When YGa5Al (P4/mmm) is calculated with r2SCAN meta-GGA, the formation energy is -0.2 eV atom⁻¹. When GdMnGe (Pnma) is calculated with r2SCAN meta-GGA, the total magnetic moment per atom is 0.0 Bohr magnetons per atom. When Sr2In (Pnma) is calculated with r2SCAN meta-GGA, the bare intraband plasma frequency ħω_p is 1.57 eV, the minimum unscreened ħω_p over polarizations is 1.27 eV, the ħω of the lowest plasmon is 9.60 eV, the plasmonic quality factor −ε1/ε2 at 633 nm is 0.20, the αs (opaque sample) is 47 % and the light transmittance τv of a 10 nm layer is 35 %. When Zr₃PtAu₂Al₃ (P6̄2m) is calculated with r2SCAN meta-GGA, the electron occupation of the 3p subshell per aluminum atom is 2.5 and the mean energy of the filled aluminum 3p states measured from the Fermi level is -3.34 eV. When BaSe₃ (P2₁2₁2) is calculated with r2SCAN+rVV10 shifted to the HSE06 gap, the index of refraction along a at a wavelength of 589 nm is 2.26, the RI at 589 nm (along b) is 3.45 and the nc(589 nm) is 3.18. When LiGd₂OsO₆ (P2₁/c) is calculated with r2SCAN meta-GGA, the lithium electric field gradient (Vzz) is -0.074 ×10²¹ V/m², the Li-site field-gradient asymmetry parameter is 0.68, the magnitude of e²qQ/h at the Li site is 0.071 MHz, the position of the highest-frequency peak in the lithium NQR spectrum is 0.038 MHz, the gadolinium electric field gradient (Vzz) is -14.5 ×10²¹ V/m² and the Gd-site field-gradient asymmetry parameter is 0.37. When CsMn3O6 (C2) is calculated with r2SCAN+U, the total magnetic moment per atom is 0.0 Bohr magnetons per atom. When Ag₂Cd₃(P₂O₇)₂ (P1̄) is calculated with HSE06 hybrid DFT, the calculated minimum direct band gap is 3.89 eV and the calculated band gap in the presence of spin-orbit coupling is 3.66 eV. We ran r2SCAN meta-GGA on Sc₆Pt₅Zn (Immm) and found that its R(450 nm) is 25 %, its R(550 nm) is 43 %, its R(633 nm) is 60 % and its R(650 nm) is 62 %. We ran r2SCAN meta-GGA on Ga₆Al₇ (C2/m) and found that its Bader partial charge averaged over Ga sites is -0.38 e and its Bader partial charge averaged over Al sites is 0.33 e. We ran r2SCAN meta-GGA on Y₃Au (Pnma) and found that its Fermi-level DOS projected onto Y 4d orbitals (per eV per Y atom) is 0.95 and its Fermi-level DOS projected onto Au 5d orbitals (per eV per Au atom) is 0.060. When Ce₂PuS₆ (Immm) is calculated with r2SCAN meta-GGA, the electron occupation of the 3p subshell per sulfur atom is 4.4 and the barycentre of the filled part of the S 3p band referenced to the valence band edge Ev is -2.13 eV. We ran HSE06 hybrid DFT on Mo₂O₅ (I4̄) and found that its calculated band gap is 0.0 eV. When Rb2SrMgBr6 (P21/c) is calculated with r2SCAN+rVV10, the shortest Mg–Br bond length is 2.67 Å, the shortest Sr–Br bond length is 2.99 Å and the shortest Rb–Br bond length is 3.41 Å. We ran r2SCAN+rVV10 on SrIn₂Bi (P4/mmm) and found that its shear modulus μ is 17.9 GPa, its Young's modulus of elasticity is 46.5 GPa, its Poisson ratio is 0.30, its theoretical density is 7.42 g/cm³, its modulus of hydrostatic compression is 38.1 GPa and its A^U is 0.19. When Li₃Np₂PuSe₆ (C2/m) is calculated with r2SCAN meta-GGA, the shortest Li–Se bond length is 2.86 Å, the shortest Np–Se bond length is 2.93 Å and the shortest Pu–Se bond length is 2.93 Å. When Y₇FeCl₁₂ (R3̄) is calculated with r2SCAN+rVV10, the shortest Y–Fe bond length is 2.55 Å and the shortest Y–Cl bond length is 2.66 Å. When RbLu(CO₃)₂ (C2/c) is calculated with r2SCAN meta-GGA, the shortest C–O bond length is 1.26 Å, the shortest Lu–O bond length is 2.25 Å and the shortest Rb–O bond length is 2.85 Å. We ran r2SCAN meta-GGA on HfTiAs (I4/mmm) and found that its formation energy is -1.0 eV atom⁻¹. When Ca₂GaGe₃ (Cm) is calculated with r2SCAN meta-GGA, the ε′(633 nm) is 0.18 and the imaginary dielectric function ε2(633 nm) is 22. When Y₂AuGa₂ (C2/m) is calculated with r2SCAN meta-GGA, the electron occupation of the 4p subshell per gallium atom is 2.5 and the mean energy of the filled gallium 4p states measured from the Fermi level is -2.26 eV. When Sc₆As₃P₂S (C2/m) is calculated with r2SCAN meta-GGA, the bare intraband plasma frequency ħω_p is 3.47 eV, the minimum unscreened ħω_p over polarizations is 3.40 eV, the ħω of the lowest plasmon is 17.88 eV, the αs (opaque sample) is 61 %, the light transmittance τv of a 10 nm layer is 34 % and the spectral extent of optical hyperbolicity is 0.00 eV. In experiments on FePt (P4/mmm), the band gap is 0 eV (metallic, no gap). When FePt (I41/amd) is calculated with r2SCAN meta-GGA, the calculated band gap is 0.0 eV. When Ti₂Ni₂Al (P4₂/mnm) is calculated with r2SCAN meta-GGA, the ε′(633 nm) is -4.0 and the imaginary dielectric function ε2(633 nm) is 29.